Computed values

Formula & Symmetry & System & Functional & Result \\
\hline
La(Cu$_x$Pd$_{1-x}$)$_2$Si$_2$ (x = 0.25) & No. 139 & substitutionally disordered alloy & DFT (r2SCAN) & mixing energy per atom (ΔE$_{mix}$) -2.5 meV per atom; regular solution parameter Ω -0.034 eV per shared site; density ρ 7.13 g/cm3; V/V$_{Vegard}$ − 1 0.2 % \\
MoCu$_2$O$_4$ & No. 70 & O vacancy ($\mathrm{V_{O}}$) & hybrid DFT (HSE06) & acceptor ionization energy (0/−) 1.79 eV; acceptor level (0/−) below E$_c$ 0.75 eV \\
MgCd7Te8 & F-43m & (110) surface, ending in half a plane of Cd4Te4 over MgCd3Te4, from the bulk band edges & hybrid DFT (HSE06) & electron affinity χ 4.21 eV \\
Ga$_2$BiS$_4$ & No. 126 & Br at the S position ($\mathrm{Br_{S}}$) & DD-RSH-CAM & transition level (+/−) above E$_v$ 2.57 eV; transition level (+/−) below E$_c$ 1.09 eV \\